Calculated properties

[HSE06+D3] LuOBr (R-3m): lattice parameter along the a axis = 3.751 Å, unit-cell edge length c = 29.90 Å, volumetric mass density = 7.409 g/cm³, mean NN distance = 2.450 Å, mean interlayer d-spacing = 9.966 Å